- Co [Im-3m]: BLYP net moment 1.71 μB/atom; vs experiment: saturation moment per atom 1.41 μB (bcc)
- Co1 Ni1 O2 [R-3m], under uniaxial strain of +1.5% in the [0001] direction: DFT-PBEsol net moment 0.25 μB/atom
- Fe3Co4PtPd4 [Pmm2], -2.25% biaxial strain in the (010) plane: DFT-r2SCAN net moment 1.54 μB/atom
- Mn2 Ni1 Zn1 [P4/mmm], +2% [100] uniaxial strain, lateral dimensions fixed: DFT-PBEsol net moment 1.91 μB/atom
- ilmenite-type MnSnO3 [R-3], at a pressure of 3 GPa: PBE0 net moment 0.00 μB/atom
- B2 CoFe [Pm-3m]: DFT-r2SCAN net moment 2.39 μB/atom; vs experiment: saturation moment per atom 2.4 μB (nearly complete atomic order)
- Fe1 Mn1 Ni1 Pt1 [Pmmm], ε_biax = -1.5% in the (010) plane: DFT-PBE (remark: not the ground state) net moment 1.38 μB/atom
- Na2MnInF7 [Ima2]: DFT-r2SCAN net moment 0.00 μB/atom
- Fe2 O7 Sr4 [Cmce]: DFT-r2SCAN net moment 0.00 μB/atom
- Li2FeNiO4 [I-4m2], -0.8% biaxial strain in the (110) plane: DFT-PBEsol net moment 0.41 μB/atom
- As1 Ce1 Pd1 [P63/mmc]: HSE03 net moment 0.34 μB/atom
- Co1 Ir2 Ru2 [R3m], +4.5% [0001] uniaxial strain, lateral dimensions fixed: BLYP net moment 0.31 μB/atom
- Al12 Cu1 Gd2 [P4/nbm]: PBE+U net moment 0.00 μB/atom
- Al2 Co6 Mn3 Sb1 [P-3m1]: DFT-PBEsol net moment 1.17 μB/atom
- Co1 Mn1 Ni2 [Pmmm], under uniaxial strain of +1% in the [100] direction: DFT-PBEsol net moment 0.00 μB/atom
- Ag2MnSiO4 [P-3m1]: PBE+D3(BJ) net moment 0.34 μB/atom